Calculated properties

the reaction Ir(CH2CHCH2)3* → Ir(CH2CHCH2)2* + CH2CHCH2* on Ir(211) precovered with 7.7 O per nm², 1.82 nm² cell by RPBE//rev-vdW-DF2 (remark: it binds differently on the clean surface) → transition-state energy relative to that on the clean surface, both referenced to the gas phase 4.96 eV
α-alumina, vacancy–C complex (V_Al–C_Al), charge +2, spin 2, about C1 symmetry, nucleus: O with 4 Al at 1.87 to 2.00 Å, 9.22 Å from the atom with the most spin by DFT-HSE06 (remark: the ground state is unsure) → l = 1 component of the spin population in the atom's PAW sphere 0.129 electrons
β-ZrF4(100) with one added ZrF4 unit, reaction Zr(CH3COO)3* + F* → ZrF(CH3COO)3(g) at the added Zr atom (originally bonded to 6 F), 1.54 nm² slab cell by RPBE//r2SCAN+rVV10 (remark: not checked against measurements; crowded by its periodic images) → ΔE_des of the etch product 0.14 eV
oxygen vacancy (V_O) close to the interface between amorphous La2O3 and amorphous HfO2, site with 3 Hf and 1 La neighbors in amorphous HfO2, 0.4 Å away from interface 2 by DFT-HSE06 (remark: one site in one model; the glass itself may hold the carrier; not converged with the cell's size; this method missed its lab check) → trap energy ET − EV for the -1/-2 transition, with respect to the a-La2O3 valence band 4.28 eV, E_CBM(a-La2O3) − ε(-1/-2) 0.45 eV, trap energy ET − EV for the -1/-2 transition, with respect to the a-HfO2 valence band 5.02 eV, E_CBM(a-HfO2) − ε(-1/-2) 0.53 eV
Al(Me-amd)I2 adsorbed on Al/Cu-terminated η2-CuAl(001) (axes b < c < a), Me-amd: N,N'-dimethylacetamidinate by optB88-vdW//rev-vdW-DF2 (remark: the same calculation in rev-vdW-DF2 missed its lab check on binding energies) → harmonic ΔG_ads at 200 °C, 10 Pa -1.19 eV, harmonic ΔG_ads at 300 °C, 10 Pa -0.83 eV, harmonic ΔG_ads at 400 °C, 10 Pa -0.47 eV
non-crystalline In–Ga–Zn oxide with [In]:[Ga]:[Zn] = 2:1:3, O atom (bonded to 2 In and 2 Zn; 3.12 Å from the defect) at an O vacancy (charge 0; the missing O was bonded to 3 In and 1 Zn; nearest metals In at 1.7 Å, Zn at 1.9 Å, In at 2.5 Å, In at 2.6 Å and In at 3.2 Å) by DFT-r2SCAN (remark: not checked against measurements; a learned potential made the glass; includes a lasting rearrangement of the glass; with the core hole its sign may differ) → initial-state ΔBE(O 1s) vs. the O mean in the defect-free film 0.33 eV, initial-state O 1s core-level binding energy shift relative to the same atom in the defect-free structure 0.10 eV
BaF2(111), ligand transfer F* + AlCl(CH3)2 → CH3* + AlFCl(CH3), which hands CH3 to a top Ba atom (originally bonded to 7 F), 1.48 nm² slab cell by HSE06-D3(BJ)//r2SCAN+rVV10 (remark: not checked against measurements) → adsorption energy of the unreacted molecule (negative = exothermic) -2.26 eV, ΔE_rxn (separated reactants → separated products) 1.15 eV, final-state energy before desorption, relative to the separated reactants -1.26 eV, desorption energy (E_des) of the gas-phase product 2.42 eV
single Si adatom on monolayer h-BN by r2SCAN+rVV10 (remark: this method missed its lab check on barriers) → Ed (hopping, easiest direction) 0.431 eV
amorphous ternary oxide containing indium and gallium in a mole ratio of 3 to 1, O vacancy with one H 3.2 Å away (charge 0; as H on metal; the missing O was bonded to 4 In; the metals nearest to the vacant site are In at 1.9 Å, In at 2.0 Å, In at 2.4 Å, In at 3.8 Å and In at 3.8 Å) by LAK on r2SCAN geometries (remark: not checked against measurements; a learned potential made the glass; it may ionize in a larger cell; this form is never the stable one in HSE06) → square root of the second central moment of the full EPR spectrum due to In, Ga and H hyperfine interactions 429.9 mT, overall ESR hyperfine broadening from In, Ga and H nuclei (standard deviation σ, single dominant nucleus excluded) 54.4 mT, normalized participation ratio of the spin density (~180-atom cell) 0.049
sodium and indium co-doped ZnO, rocksalt phase, at 4.17% and 4.17% of the cation sites, respectively, stress-free, Zn44Na2In2O48 SQS supercell, one configuration by DFT-r2SCAN (remark: the same calculation in r2SCAN+rVV10 missed its lab check) → energy relative to the wurtzite-type (B4) structure 158.6 meV per formula unit
alpha-gallium nitride, Zn–Mg complex (Zn_Ga–Mg_Ga), charge -1, spin 1/2, about C1 symmetry, nucleus: Zn with 4 N at 1.99 to 2.06 Å, part of the defect, 2.06 Å from the atom with the most spin by PBEsol on HSE06 geometries → eQV_zz/h (⁶⁷Zn) 20.3 MHz, Voronoi spin population of the atom 0.046 electrons
diamond-cubic germanium (space group Fd-3m), P–Ga complex (P_Ge–Ga_Ge), at the measured lattice, charge 0, atom: P with 3 Ge at 2.40 Å and 1 Ga at 2.41 Å, part of the defect by DFT-r2SCAN → ground-state partial charge on phosphorus from Bader analysis -0.65 e